{"compound": "Ti2IClBr4", "space_group": "Pm", "method": "rVV10", "Hill shear modulus [GPa]": 8.67, "Young's modulus E in the Hill approximation [GPa]": 22.18, "Poisson's ratio from the Hill-averaged bulk and shear moduli": 0.279, "density of states within about 0.2 eV of the Fermi energy [states/eV per atom]": 0.733}
{"compound": "Ga2AlBAs4", "space_group": "P3m1", "method": "PET-OMat-S (machine-learned potential)", "Hill shear modulus [GPa]": 43.30, "Young's modulus E in the Hill approximation [GPa]": 107.9, "stiffness matrix element C11 [GPa]": 125.8, "stiffness matrix element C12 [GPa]": 44.34, "stiffness matrix element C13 [GPa]": 32.40, "stiffness matrix element C33 [GPa]": 170.9}
{"compound": "RbCdYBrCl5", "space_group": "P1", "method": "GGA-PBEsol", "Hill shear modulus [GPa]": 5.32, "Young's modulus E in the Hill approximation [GPa]": 14.17, "maximum zone-centre phonon frequency ω_max of the modelled cell [cm^-1]": 258.0, "mixing enthalpy with respect to P312 RbCdYBr6 and P312 RbCdYCl6 [meV/atom]": -0.597, "Poisson's ratio from the Hill-averaged bulk and shear moduli": 0.332, "longitudinal wave velocity of the polycrystalline aggregate [km s⁻¹]": 2.628}
{"compound": "AlInGa4P2As4", "space_group": "C222", "method": "BEEF-vdW", "Hill shear modulus [GPa]": 39.50, "Young's modulus E in the Hill approximation [GPa]": 97.69, "maximum zone-centre phonon frequency ω_max of the modelled cell [cm^-1]": 361.2, "Poisson's ratio from the Hill-averaged bulk and shear moduli": 0.237, "calculated Vickers hardness (empirical relation) [GPa]": 5.965, "longitudinal wave velocity of the polycrystalline aggregate [km s⁻¹]": 5.022}
{"compound": "Sr4Au4InAg3", "space_group": "P1", "method": "PET-OMAD-S (machine-learned potential)", "Hill shear modulus [GPa]": 17.65, "Young's modulus E in the Hill approximation [GPa]": 47.74, "maximum zone-centre phonon frequency ω_max of the modelled cell [cm^-1]": 148.9, "mixing enthalpy with respect to C2/m SrAuAg and C2/m SrAuIn [meV/atom]": 8.805, "Poisson's ratio from the Hill-averaged bulk and shear moduli": 0.352, "longitudinal wave velocity of the polycrystalline aggregate [km s⁻¹]": 2.951}
{"compound": "Sn2PtS4Se2", "space_group": "P3m1", "method": "rVV10", "Hill shear modulus [GPa]": 21.61, "Young's modulus E in the Hill approximation [GPa]": 55.18, "stiffness matrix element C11 [GPa]": 124.4, "stiffness matrix element C12 [GPa]": 40.42, "stiffness matrix element C13 [GPa]": 23.55, "stiffness matrix element C33 [GPa]": 32.93}
{"compound": "Cu2ZnSiS3Se", "space_group": "Cm", "method": "PET-MAD-S 1.6+D3(BJ) (machine-learned potential)", "Hill shear modulus [GPa]": 32.07, "Young's modulus E in the Hill approximation [GPa]": 85.07, "Poisson's ratio from the Hill-averaged bulk and shear moduli": 0.326, "longitudinal wave velocity of the polycrystalline aggregate [km s⁻¹]": 5.267, "transverse elastic wave velocity in the polycrystal [km s⁻¹]": 2.675, "Debye temperature from elastic wave velocities [K]": 338.6}
{"compound": "MgGeN2", "space_group": "P3m1", "method": "GGA-PBEsol", "Hill shear modulus [GPa]": 71.62, "Young's modulus E in the Hill approximation [GPa]": 183.2, "stiffness matrix element C11 [GPa]": 251.3, "stiffness matrix element C12 [GPa]": 96.91, "stiffness matrix element C13 [GPa]": 67.07}